crystal  space group  functional  calculated least direct gap [eV]
YTiIrO6  C2/c, #15  hybrid DFT (HSE06)  1.71